DFT results

According to RPBE, vacancy-mediated Cu diffusion on the Co sublattice in CaF2-type CoSi₂ (path: the lowest for long-range travel) (remark: a rival form or path lies close; not checked against measurements) has a lowest eigenvalue of the saddle-point elastic dipole tensor relative to the orientation-averaged ground state (positive for lattice expansion) of 2.5 eV, an intermediate principal component of the activation elastic dipole, saddle point minus orientation-averaged ground state (positive if it expands the crystal) of 5.7 eV and a largest principal value of the saddle-point elastic dipole tensor relative to the orientationally averaged ground-state dipole tensor (positive for lattice expansion) of 7.6 eV.

According to HSE06, C migration by the interstitial mechanism in diamond cubic Si (Fd-3m) (path: the lowest for long-range travel, charge 0) (remark: the same calculation in r2SCAN missed its lab check) has a lowest eigenvalue of the saddle-point elastic dipole tensor relative to the orientation-averaged ground state (positive for lattice expansion) of -13.2 eV, an intermediate principal component of the activation elastic dipole, saddle point minus orientation-averaged ground state (positive if it expands the crystal) of -0.3 eV and a largest principal value of the saddle-point elastic dipole tensor relative to the orientationally averaged ground-state dipole tensor (positive for lattice expansion) of 4.0 eV.

At the PBEsol level, vacancy-mediated Pd diffusion on the Mo sublattice in Mo (path: the lowest for long-range travel) (remark: this method missed its lab check) shows a lowest eigenvalue of the saddle-point elastic dipole tensor relative to the orientation-averaged ground state (positive for lattice expansion) of -4.3 eV, an intermediate principal component of the activation elastic dipole, saddle point minus orientation-averaged ground state (positive if it expands the crystal) of 1.2 eV and a largest principal value of the saddle-point elastic dipole tensor relative to the orientationally averaged ground-state dipole tensor (positive for lattice expansion) of 4.0 eV.

According to r2SCAN, H diffusing interstitially in alpha-Al₂O₃ (path: the lowest for long-range travel, charge +1) (remark: not checked against measurements) has a lowest eigenvalue of the saddle-point elastic dipole tensor relative to the orientation-averaged ground state (positive for lattice expansion) of -3.8 eV, an intermediate principal component of the activation elastic dipole, saddle point minus orientation-averaged ground state (positive if it expands the crystal) of -1.6 eV and a largest principal value of the saddle-point elastic dipole tensor relative to the orientationally averaged ground-state dipole tensor (positive for lattice expansion) of 7.8 eV.

According to r2SCAN, Fe diffusing interstitially in 4H-SiC (path: the lowest for long-range travel within one plane, charge +2) (remark: a change of spin could lower the barrier; a rival form or path lies close; the supercell may bias an open shell's anisotropy; not checked against measurements) has a lowest eigenvalue of the saddle-point elastic dipole tensor relative to the orientation-averaged ground state (positive for lattice expansion) of 3.1 eV, an intermediate principal component of the activation elastic dipole, saddle point minus orientation-averaged ground state (positive if it expands the crystal) of 13.8 eV and a largest principal value of the saddle-point elastic dipole tensor relative to the orientationally averaged ground-state dipole tensor (positive for lattice expansion) of 23.8 eV.

According to PBEsol, C diffusing interstitially in Nb (path: the lowest for long-range travel) (remark: an unconfirmed saddle; this method missed its lab check) has a lowest eigenvalue of the saddle-point elastic dipole tensor relative to the orientation-averaged ground state (positive for lattice expansion) of -5.0 eV, an intermediate principal component of the activation elastic dipole, saddle point minus orientation-averaged ground state (positive if it expands the crystal) of 3.9 eV and a largest principal value of the saddle-point elastic dipole tensor relative to the orientationally averaged ground-state dipole tensor (positive for lattice expansion) of 3.9 eV.

At the HSE06 level, W migration by the interstitial mechanism in wurtzite AlN (P63mc) (path: the lowest for long-range travel within one plane, charge +2) (remark: the supercell may bias an open shell's anisotropy; not checked against measurements) shows a lowest eigenvalue of the saddle-point elastic dipole tensor relative to the orientation-averaged ground state (positive for lattice expansion) of 0.0 eV, an intermediate principal component of the activation elastic dipole, saddle point minus orientation-averaged ground state (positive if it expands the crystal) of 11.0 eV and a largest principal value of the saddle-point elastic dipole tensor relative to the orientationally averaged ground-state dipole tensor (positive for lattice expansion) of 15.7 eV.

According to PBEsol, vacancy-mediated Mn diffusion on the Ti sublattice in C54-TiSi₂ (path: the lowest for long-range travel along one line) (remark: a rival form or path lies close; not checked against measurements) has a lowest eigenvalue of the saddle-point elastic dipole tensor relative to the orientation-averaged ground state (positive for lattice expansion) of -2.0 eV, an intermediate principal component of the activation elastic dipole, saddle point minus orientation-averaged ground state (positive if it expands the crystal) of 9.5 eV and a largest principal value of the saddle-point elastic dipole tensor relative to the orientationally averaged ground-state dipole tensor (positive for lattice expansion) of 17.6 eV.

At the r2SCAN level, Fe diffusing interstitially in bixbyite In₂O₃ (path: the lowest for long-range travel, charge +2) (remark: a rival form or path lies close; the supercell may bias an open shell's anisotropy; not checked against measurements) shows a lowest eigenvalue of the saddle-point elastic dipole tensor relative to the orientation-averaged ground state (positive for lattice expansion) of 1.6 eV, an intermediate principal component of the activation elastic dipole, saddle point minus orientation-averaged ground state (positive if it expands the crystal) of 4.0 eV and a largest principal value of the saddle-point elastic dipole tensor relative to the orientationally averaged ground-state dipole tensor (positive for lattice expansion) of 6.7 eV.

According to HSE06, Ge diffusing interstitially in GaAs (path: the lowest for long-range travel, charge +2) (remark: the same calculation in r2SCAN missed its lab check) has a lowest eigenvalue of the saddle-point elastic dipole tensor relative to the orientation-averaged ground state (positive for lattice expansion) of -1.0 eV, an intermediate principal component of the activation elastic dipole, saddle point minus orientation-averaged ground state (positive if it expands the crystal) of 2.0 eV and a largest principal value of the saddle-point elastic dipole tensor relative to the orientationally averaged ground-state dipole tensor (positive for lattice expansion) of 11.1 eV.

At the PBEsol level, Sn diffusing interstitially in HfO₂ (Pca2₁) (path: the lowest for long-range travel along one line, charge 0) (remark: a rival form or path lies close; not checked against measurements) shows a lowest eigenvalue of the saddle-point elastic dipole tensor relative to the orientation-averaged ground state (positive for lattice expansion) of -20.7 eV, an intermediate principal component of the activation elastic dipole, saddle point minus orientation-averaged ground state (positive if it expands the crystal) of 1.2 eV and a largest principal value of the saddle-point elastic dipole tensor relative to the orientationally averaged ground-state dipole tensor (positive for lattice expansion) of 9.2 eV.

At the RPBE level, vacancy-mediated S diffusion on the N sublattice in rock-salt ZrN (path: the lowest for long-range travel) (remark: a rival form or path lies close; not checked against measurements) shows a lowest eigenvalue of the saddle-point elastic dipole tensor relative to the orientation-averaged ground state (positive for lattice expansion) of -13.3 eV, an intermediate principal component of the activation elastic dipole, saddle point minus orientation-averaged ground state (positive if it expands the crystal) of 4.1 eV and a largest principal value of the saddle-point elastic dipole tensor relative to the orientationally averaged ground-state dipole tensor (positive for lattice expansion) of 29.1 eV.